Computed values

Ti2MoCN2 (Imm2) by PET-MAD-S 1.6 (machine-learned potential) -> enthalpy of formation -1.24 eV/atom
AlGaCuS4, sheet by PET-OMAD-S (machine-learned potential) -> enthalpy of formation -0.64 eV/atom
MgNiTi2O6 (R3) by DFT-r2SCAN -> total magnetic moment per atom 0.20 μB/atom
RbKBrI (P4/mmm), ε_biax = +2.4% in the (001) plane by PBE0 -> theoretical minimum direct band gap 5.622 eV
CoGe2 (Cmmm) by PW91 -> DOS near E_F (about ±0.2 eV) 0.662 states/eV per atom
In2VCS (P-6m2) by DFT-PBE -> DOS near E_F (about ±0.2 eV) 0.639 states/eV per atom, degree of spin polarisation around E_F 42.34 %, highest spin moment of any atom 0.657 Bohr magnetons
MgPbZr2O6 (Pmm2) by DFT-PBE -> CBM effective mass 0.55 m₀
TaNbVN3 (P3m1), pressure: 6 GPa by DFT-PBE -> DOS near E_F (about ±0.4 eV) 0.296 states/eV per atom
2H-molybdenum(IV) selenide (P63/mmc), pressure: 1 GPa by rev-vdW-DF2 -> mean atomic volume 20.0 A^3/atom
ZrSnSe3Te, 2D slab, both in-plane lattice constants changed by -1.5% by r2SCAN+rVV10+SOC (remark: doubtful) -> work function 5.39 eV
AlB5N6 (P-62m), ε_biax = +3% in the (0001) plane by PET-OMAD-S+D3(BJ) (machine-learned potential) -> strain energy 48.60 meV per atom, average in-plane stress (σ_xx + σ_yy)/2 (tensile > 0) 26.45 GPa
Cd2SeSO8 (Amm2), ε_biax = -0.8% in the (001) plane by HSE06@PBE -> theoretical band gap 3.90 eV
WZ indium(III) arsenide by DFT-PBEsol -> mass density 5.587 g/cm3, mean nearest-neighbour distance 2.634 Å, a-axis lattice constant 4.296 Å, c lattice constant 7.058 Å, ⟨d_NN⟩ (As site, 4-fold coordination) 2.636 Å; vs measured: a = 4.274 Å (wurtzite); InAs (zincblende, F-43m): density = 5.67 g/cm³ (300 K)
HfWO5 (I4mm) by DFT-PBE (remark: doubtful) -> directional harmonic mean hole mass ⟨1/m_h*⟩⁻¹ 1.630 m₀
InGa2Al2P5 (Cm) by DFT-r2SCAN -> mass density 3.606 g/cm3, mean nearest-neighbour distance 2.379 Å, a-axis lattice constant 12.99 Å, unit cell dimension b 3.920 Å, c lattice constant 9.614 Å, β angle of the conventional unit cell 119.4 deg
Fe3GeS4O (P-6m2), ε_biax = +2.4% in the (0001) plane by DFT-HSE06 -> total magnetic moment per atom 1.33 μB/atom
CdScS2Cl (P2/m) by WC -> mean atomic volume 22.2 A^3/atom
wurtzite cadmium(II) sulfide (P63mc) by DFT (LDA) -> K_0 64 GPa; vs measured: bulk modulus = 62 GPa
Cd8S3Te5 (P3m1), uniaxial strain ∥ [0001]: +1% by Stillinger-Weber (force field) -> strain energy 0.695 meV per atom, uniaxial tensile stress (negative in compression) 0.734 GPa
cuprite dicopper oxide, ε_biax = +0.75% in the (001) plane by DFT-PBE -> theoretical band gap 0.54 eV; vs measured: unstrained Cu2O (Pn-3m): band gap = 2.02 eV
InGaNAs (P3m1), ε_biax = +1% in the (11-20) plane by MACE-MPA-0 (machine-learned potential) -> strain energy 1.446 meV per atom, average in-plane stress (σ_xx + σ_yy)/2 (tensile > 0) 1.177 GPa
WMoNi2 (Pmm2), ε_biax = +0.8% in the (100) plane by DFT (LDA) -> DOS near E_F (about ±0.2 eV) 0.846 states/eV per atom
molybdenum(IV) telluride, 2D slab, uniaxially strained in-plane by +1.6%, normal to a shortest lattice vector, remaining dimensions unchanged by DFT (LDA) -> theoretical minimum direct band gap 1.097 eV
nickel trialuminide (R-3m) by DFT-PBEsol -> basal-plane resistivity scaling figure of merit (ρ_0λ) 11.15 10⁻¹⁶ Ω m², (ρλ)_c 11.66 10⁻¹⁶ Ω m²